Simulation summary

When LaB6 in Pm-3m (+1.5% uniaxial strain along [001], other dimensions held) is calculated with r2SCAN meta-GGA, the calculated band gap is 0.00 eV. When Mg2CdZnO4 in P4/mmm (-0.5% biaxial strain in the (100) plane) is calculated with PW91, the V/N is 11.0 Å³ per atom. When rhombohedral Al4AsSb3 in R3m, no. 160 (+3% biaxial strain in the (0001) plane, other dimensions held) is calculated with PET-OMat-S+D3(BJ) (machine-learned potential), the ΔE vs. the undeformed cell is 19.99 meV atom⁻¹ and the average of the two in-plane principal stresses (tension taken as positive) is 3.627 GPa. We ran GFN1-xTB (tight binding) on orthorhombic WMo3Se8 in Pmm2, no. 25 (remark: doubtful: it relaxed to a cell whose proportions differ from the given one's by over 8%) and found that its V/N is 19.7 Å³ per atom.